First-principles data

With HSE06, we obtain for the (Hf$_\text{Al}$ + N$_\text{O}$) complex in rhombohedral AlLaO$_{3}$ (R$\bar{3}$c) (remark: shallow levels aren't counted) a min. stable charge state of 0 e.